Zr$_{2}$TaC$_{3}$ (zirconium tantalum carbide) [Immm]
functional: PBE
crystallographic density D$_{x}$: 8.96 g/cc
ΔE vs. competing phases: 10 meV per atom
E$_{coh}$ per atom: 8.15 eV per atom
total DOS at the Fermi energy: 0.25 per eV per atom

ScBiCaBaO$_{6}$ [F$\bar{4}$3m]
functional: r²SCAN
formation energy from the elements: -2.57 eV per atom

Tl$_{7}$CuF$_{9}$ (thallium copper fluoride) [C2/m]
functional: r²SCAN
maximum local magnetic moment: 0.69 μB
saturation magnetization: 0.00 T
magnetic energy difference ΔE = E$_{other}$ − E$_{FM}$ (lowest-energy other order): -89 meV per magnetic atom

caesium tetrachloromercurate [Ama2]
functional: PET-MAD, harmonic (on a structure that the potential relaxed and DFT didn't)
lowest Γ-point optical phonon frequency from a machine-learned potential (negative if imaginary): 20 cm^-1
highest Γ-point phonon frequency without LO-TO splitting (machine-learning potential): 241 cm^-1
lowest vibrational wavenumber among modes that double the unit cell (machine-learned force field, negative when imaginary): 5 cm^-1
most negative phonon frequency (MLIP, 0 if no imaginary modes): 0 cm^-1
highest phonon frequency from a machine-learned interatomic potential: 244 cm^-1
average phonon frequency from a machine-learning interatomic potential: 96 cm^-1

AgRuF$_{8}$ (silver ruthenium fluoride) [Fd$\bar{3}$m]
functional: PBE
crystallographic density D$_{x}$: 4.17 g/cc
ΔE vs. competing phases: 156 meV per atom
E$_{coh}$ per atom: 3.18 eV per atom
total DOS at the Fermi energy: 0.78 per eV per atom

Lu$_{8}$B$_{18}$O$_{27}$Cl$_{24}$ [R3]
functional: r²SCAN+rVV10
shear modulus: 14 GPa
modulus of elasticity: 36 GPa

intermetallic GdRhAl [Pnma]
functional: PBE
formation energy from the elements: -0.88 eV per atom

intermetallic LiCoAl$_{2}$ [P4/mmm]
functional: PBE
maximum local magnetic moment: 0.59 μB
saturation magnetization: 0.00 T
magnitude of the spin polarization at the Fermi level: 0.0 %
magnetic energy difference ΔE = E$_{other}$ − E$_{FM}$ (lowest-energy other order): -2.1 meV per magnetic atom

FePd2Te2 [Ibam], double counting: fixed, kelvin: 600
functional: PBEsol+DMFT at 600 K with a fixed double counting
share of the density of states projected onto magnetic ions at the poorer gap edge in dynamical mean-field theory (0 if there is no gap or a wide band sets it): 0.0 %

ordered AgBr$_{0.5}$Cl$_{0.5}$ [P3m1]
functional: HSE06
V/N: 29.5 A^3/atom

Ti5Sn [P-62m]
functional: r²SCAN
V/N: 17.9 A^3/atom

TiTa$_{3}$C$_{4}$ (titanium tantalum carbide) [I4/mmm]
functional: r²SCAN
crystallographic density D$_{x}$: 12.19 g/cc
ΔE vs. competing phases: 0 meV per atom
E$_{coh}$ per atom: 8.19 eV per atom
total DOS at the Fermi energy: 0.30 per eV per atom

PaFe [Cmcm]
functional: r²SCAN
shear modulus: 26 GPa
modulus of elasticity: 74 GPa

Ba$_{2}$La$_{2}$Co$_{4}$O$_{11}$ (barium lanthanum cobalt oxide) [Cmmm], double counting: fixed, kelvin: 600
functional: PBEsol+DMFT at 600 K with a fixed double counting, paramagnetic
largest long-time local moment (z component, paramagnetic DMFT): 2.2 μB
highest DMFT-calculated instantaneous local moment along the quantization axis: 2.41 μB

PdIn$_{2}$Se$_{4}$ (palladium indium selenide) [C2/m]
functional: r²SCAN+rVV10
formation energy from the elements: -0.52 eV per atom

tetragonal Sr2TiReO6 [P4/mcc, no. 124]
functional: r²SCAN+U
formation energy from the elements: -2.94 eV per atom

Rb2CrO3 [C2/c]
functional: r²SCAN+U
remark: the magnetic order is undecided
maximum local magnetic moment: 1.58 μB
saturation magnetization: 0.23 T
magnetic energy difference ΔE = E$_{other}$ − E$_{FM}$ (lowest-energy other order): 0.0 meV per magnetic atom

Rb$_{2}$PdP$_{2}$ (rubidium palladium phosphide) [Cmcm]
functional: r²SCAN+rVV10
formation energy from the elements: -0.62 eV per atom

SrLuCuS$_{3}$ (strontium lutetium copper sulfide) [Cmcm]
functional: r²SCAN
shear modulus: 25 GPa
modulus of elasticity: 65 GPa

delta-Ni$_{3}$Sb
functional: r²SCAN
bulk elastic modulus: 188 GPa

KWPN4 [I-4]
functional: PBE
net magnetization: 0.00 Bohr magnetons per atom

tetragonal SrSnO3 [I4/mcm]
functional: r²SCAN
net magnetization: 0.00 Bohr magnetons per atom

MgMnP2O7 [C2]
functional: r²SCAN
maximum local magnetic moment: 4.21 μB
saturation magnetization: 0.00 T
magnetic energy difference ΔE = E$_{other}$ − E$_{FM}$ (lowest-energy other order): -2 meV per magnetic atom

Li$_{2}$BaO$_{3}$ [P4/mmm]
functional: r²SCAN
crystallographic density D$_{x}$: 4.25 g/cc
ΔE vs. competing phases: 134 meV per atom
E$_{coh}$ per atom: 4.19 eV per atom